{"compound": "Sn₉La₂Mg", "space_group": "P4/mmm", "system": "neutral La vacancy, 24-atom cell, from the pure elements", "method": "r2SCAN meta-GGA", "formation energy E_f [eV]": 2.88}
{"compound": "Sc₂LaO₄", "space_group": "Fd3̄m", "system": "neutral O self-interstitial, 56-atom cell, from the pure elements", "method": "DFT-LDA", "remark": "doubtful: it includes the strain energy of another functional's geometry", "formation energy E_f [eV]": -6.18}
{"compound": "Ga₂In₂ScN₅", "space_group": "R3m", "system": "neutral interstitial O atom, 30-atom cell, from the pure elements", "method": "SevenNet-0 (machine-learned potential)", "formation energy E_f [eV]": 0.35}
{"compound": "Al₃GaIn₂Sb₆", "space_group": "P1", "system": "neutral Sb vacancy (site 1 of 3), 36-atom cell, from the pure elements", "method": "HSE06 hybrid DFT", "remark": "doubtful: it includes the strain energy of another functional's geometry", "formation energy E_f [eV]": 3.36}
{"compound": "ordered Ge₂.₅Si₂.₅C", "space_group": "P1", "system": "neutral Ge vacancy (site 4 of 5), 24-atom cell, from the pure elements", "method": "r²SCAN+SOC", "remark": "doubtful: it includes the strain energy of another functional's geometry", "formation energy E_f [eV]": 1.45}
{"compound": "high-pressure hexagonal Li₂CO₃", "system": "neutral O self-interstitial, 36-atom cell, from the pure elements", "method": "HSE06 hybrid DFT", "formation energy E_f [eV]": 3.02}
{"compound": "ordered SrS₀.₂Se₀.₈", "space_group": "I4/mmm", "system": "neutral Se vacancy (site 1 of 2), 30-atom cell, from the pure elements", "method": "N12", "remark": "doubtful: it includes the strain energy of another functional's geometry", "formation energy E_f [eV]": 4.24}
{"compound": "Bi₂Au₃KRb₂", "space_group": "R3̄m", "system": "neutral Rb on the K site, 32-atom cell, from the pure elements", "method": "r2SCAN meta-GGA", "formation energy E_f [eV]": -0.14}
{"compound": "Zn₈NbZr₂Hf", "space_group": "Cm", "system": "neutral Hf on the Zn site (site 3 of 4), 36-atom cell, from the pure elements", "method": "HSE06 hybrid DFT", "remark": "doubtful: it includes the strain energy of another functional's geometry", "formation energy E_f [eV]": 1.01}
{"compound": "CrCuO₂", "space_group": "C2/m", "system": "neutral Cu on the Cr site, 32-atom cell, from the pure elements", "method": "r2SCAN meta-GGA", "remark": "doubtful: it includes the strain energy of another functional's geometry", "formation energy E_f [eV]": 4.42}
{"compound": "Co2Ni2Si3Ge5", "space_group": "Cm", "system": "neutral Ge-on-Si antisite (site 2 of 3), 36-atom cell, from the pure elements", "method": "HSE06 hybrid DFT", "remark": "doubtful: it includes the strain energy of another functional's geometry", "formation energy E_f [eV]": 0.24}
{"compound": "La₄SbN₂", "space_group": "P2₁/m", "system": "neutral Sb vacancy, 28-atom cell, from the pure elements", "method": "TM", "remark": "doubtful: it includes the strain energy of another functional's geometry", "formation energy E_f [eV]": 3.58}
{"compound": "Cu₄RhSc", "space_group": "F4̄3m", "system": "neutral Sc on the Rh site, 24-atom cell, from the pure elements", "method": "WC", "remark": "doubtful: it includes the strain energy of another functional's geometry", "formation energy E_f [eV]": 0.04}
{"compound": "Ag3BiTe4", "space_group": "C2/m", "system": "neutral Ag-on-Te antisite (next to 5 Ag and 1 Bi), 24-atom cell, from the pure elements", "method": "OFR2", "remark": "doubtful: it includes the strain energy of another functional's geometry", "formation energy E_f [eV]": 1.25}
{"compound": "Ba₃SiCl₂", "space_group": "Immm", "system": "neutral Si vacancy, 30-atom cell, from the pure elements", "method": "HSE06 hybrid DFT", "remark": "doubtful: it includes the strain energy of another functional's geometry", "formation energy E_f [eV]": 1.55}
{"compound": "Ga2AlBAs4", "space_group": "R3m", "system": "neutral B vacancy, 72-atom cell, from the pure elements", "method": "r2SCAN meta-GGA", "remark": "doubtful", "formation energy E_f [eV]": 0.53}
{"compound": "Al₄NAs₃", "space_group": "C2", "system": "neutral As vacancy (site 1 of 2), 48-atom cell, from the pure elements", "method": "BEEF-vdW", "remark": "doubtful: it includes the strain energy of another functional's geometry", "formation energy E_f [eV]": 1.10}
{"compound": "ordered Sr₁.₅Ca₀.₅Zn", "space_group": "P4/mmm", "system": "neutral interstitial N atom, 24-atom cell, from the pure elements", "method": "r²SCAN+SOC", "formation energy E_f [eV]": -2.07}
{"compound": "Nb₁₁Hf", "space_group": "C2/m", "system": "neutral Nb vacancy (site 3 of 5), 36-atom cell, Nb-rich", "method": "r2SCAN meta-GGA", "formation energy E_f [eV]": 2.68}
{"compound": "YCaTeSe", "space_group": "R3m", "system": "neutral Y on the Te site, 28-atom cell, from the pure elements", "method": "SevenNet-l3i5 (machine-learned potential)", "formation energy E_f [eV]": 5.53}
{"compound": "Ga₃In₃N₄As₂", "space_group": "Cm", "system": "neutral In vacancy (next to 1 As and 3 N), 36-atom cell, from the pure elements", "method": "r2SCAN meta-GGA", "formation energy E_f [eV]": 0.33}
{"compound": "BiSr₄Br₅", "space_group": "C2/m", "system": "neutral Br vacancy (site 2 of 3), 30-atom cell, from the pure elements", "method": "r²SCAN+D4", "remark": "doubtful: it includes the strain energy of another functional's geometry", "formation energy E_f [eV]": 4.65}
{"compound": "Sr2Cu4SnGe3", "space_group": "P-4m2", "system": "neutral Sr vacancy, 30-atom cell, from the pure elements", "method": "HSE06 hybrid DFT", "remark": "doubtful: it includes the strain energy of another functional's geometry", "formation energy E_f [eV]": 3.73}
{"compound": "Zr10CrSb4As", "space_group": "C2", "system": "neutral Sb interstitial, 32-atom cell, from the pure elements", "method": "DFT (PBEsol)", "formation energy E_f [eV]": 2.10}